{"formula": "TlInSe2", "sg": "I-4m2", "experiment": "TlInSe2 (TlSe type, I4/mcm): smallest direct gap = 1.36 eV (single crystal, forbidden direct transition fit, optical absorption); TlInSe2 (tetragonal, I4/mcm): density = 7.18 g/cm³ (single crystal, 293 K)", "xc": "HSEsol", "calculated minimum vertical gap between the valence and conduction bands [eV]": 1.82, "mass per unit volume [g/cm³]": 7.03, "energy relative to competing phases [meV/atom]": 39}
{"formula": "InWO3F3", "sg": "R3", "xc": "r2SCAN+rVV10", "net spin moment [μB per atom]": 0.0}
{"formula": "Si2O5H2", "sg": "Ccc2, No. 37", "experiment": "Si2O5H2 (phase not stated): formation enthalpy = -499.2 kcal/mol (298 K)", "xc": "r2SCAN meta-GGA", "ΔHf [eV/atom]": -2.3}
{"formula": "IrTeCl", "sg": "C2/m, No. 12", "xc": "r2SCAN+D4", "net spin moment [μB per atom]": 0.0}